First-principles data

According to r2SCAN, NbTcB (space group Pmma) has a magnetic moment of 0.00 Bohr magnetons per atom.
At the DD-r2SCANH with spin-orbit coupling level, Pb2MgTeO6 (space group R3) shows a calculated band gap of 4.68 eV.
At the r2SCAN+D4 level, C2HO2NS2 (space group P21/c) shows a density of 1.99 g/cm³ and a ΔE vs. competing phases of 125 meV/atom.
At the r2SCAN level, Mg2Ni3O6(OH)4 (space group P1) (spin-paired calculation) shows a cell volume per atom of 7.8 Å³/atom.
According to r2SCAN, CuTi2O5 (space group C2/m) has a cell volume per atom of 11.2 Å³/atom.
According to r2SCAN, RbBaFe4As4 (space group P4/mmm) has a cell volume per atom of 22.2 Å³/atom.
According to r2SCAN, Mn2NH (space group P4/mmm) has a magnetic moment of 0.05 Bohr magnetons per atom.
At the r2SCAN+U level, Mn2FeNbO6 (space group R3) shows a maximum local magnetic moment of 4.18 μ_B, a Js of 0.00 T and an energy of the lowest non-ferromagnetic order relative to the ferromagnetic state of -70 meV per magnetic atom.
At the r2SCAN+rVV10 level, KFeTe2 (space group I-4m2) shows a magnetic moment of 0.00 Bohr magnetons per atom.
At the PBE level, Cs3LiPb4 (space group R3m) shows a magnetic moment of 0.00 Bohr magnetons per atom.
According to r2SCAN+rVV10, LaPtTe (space group P63/mmc) has a density of 10.09 g/cm³, a ΔE vs. competing phases of 170 meV/atom, a cohesive energy Ec of 5.61 eV atom⁻¹ and a density of states at the Fermi level of 0.08 per eV per atom.
At the r2SCAN+U+rVV10 level, FeWO4Br (space group Imm2) shows a magnetic moment of 0.00 Bohr magnetons per atom.
According to r2SCAN, Sc(HF2)F2 (space group C2/m) has a magnetic moment of 0.00 Bohr magnetons per atom.
According to HSE06 with spin-orbit coupling, MgZnS2 (space group I-42d) has a ΔE_valley (VBM, HSE06) of 0.000 meV and a difference between the minimum direct gap and the fundamental gap (HSE06+SOC) of 0.00 eV.
At the r2SCAN level, Sc2NiC2 (space group Cmcm) shows a cell volume per atom of 12.2 Å³/atom.
At the r2SCAN level, LaAsS (space group Pnma) shows a heat of formation of -1.90 eV atom⁻¹.
At the r2SCAN+D4 level, CuF2 (space group Pna21) shows a heat of formation of -1.82 eV atom⁻¹. Measurements on CuF2 (P21/c) find a formation enthalpy of -542.7 kJ/mol (298 K).
At the r2SCAN level, KN2 (space group I4/mmm) shows a density of 2.01 g/cm³, a cohesive energy Ec of 3.68 eV atom⁻¹ and a density of states at the Fermi level of 0.557 per eV per atom.
According to r2SCAN+rVV10, Ba2Ca3Gd2Te8 (space group P2) has a maximum local magnetic moment of 7.04 μ_B, a Js of 0.00 T and an energy of the lowest non-ferromagnetic order relative to the ferromagnetic state of -5 meV per magnetic atom.
According to r2SCAN, HfPtCu (space group P-62m) has a density of 14.71 g/cm³, a ΔE vs. competing phases of 110 meV/atom, a cohesive energy Ec of 6.03 eV atom⁻¹ and a density of states at the Fermi level of 0.56 per eV per atom.
At the r2SCAN+U level, V3O4F2 (space group Pmn21) shows a cell volume per atom of 10.5 Å³/atom.
According to a search for the first reaction (r2SCAN), in part estimated by learned potentials, NaUN2 (space group C2/c) (remark: the crystal is unstable) has an energy liberated by reaction with solid H2O of 1.67 eV per molecule.
At the r2SCAN+rVV10 level, InCrSe3 (space group P-3m1) (remark: the magnetic order is undecided) shows a maximum local magnetic moment of 3.02 μ_B, a Js of 0.29 T and an energy of the lowest non-ferromagnetic order relative to the ferromagnetic state of -0.1 meV per magnetic atom.
According to r2SCAN, TiVO3N (space group P-1) (spin-paired calculation) has a cell volume per atom of 11.7 Å³/atom.